DFT results

* α-cristobalite SiO2(101) with 4.9 single silanols per nm², reaction B-O-H* + Sn(NMe2)4 → B-O-Sn(NMe2)3* + HNMe2 (next cycle's ligand exchange; following O-H* + BCl3 → O-BCl2* + HCl and then O-BCl2* + H2O → O-BCl(OH)* + HCl and then O-BCl(OH)* + H2O → O-B(OH)2* + HCl; the grafted B is bonded to one O of the surface), 1.63 nm² cell: HSE06-D3(BJ)//r2SCAN+rVV10 with a ωB97M-V cluster correction (remark: not checked against measurements) ΔE_ads of the pre-reaction complex (negative when bound) -1.58 eV, reaction energy with reactants and products at infinite separation -0.74 eV, energy of the adsorbed products relative to the separated reactants, prior to desorption -2.31 eV, desorption energy of the gas-phase product 1.57 eV